Within EAM (force field), Co3Fe5 [Im-3m, no. 229] is found to have a volume per atom of 11.4 A^3/atom.
NiCo3Mn [R3m, no. 160] (under 2 GPa) was studied in GGA-PBEsol, where its volume per atom equals 10.2 A^3/atom.
ScInO3 [C2/m, no. 12] was studied in MACE-MPA-0 (machine-learned potential), where its volume per atom equals 13.0 A^3/atom.
Within PET-MAD-S 1.6 (machine-learned potential), BTiN2Cl [I-4m2] is found to have a volume per atom of 12.1 A^3/atom.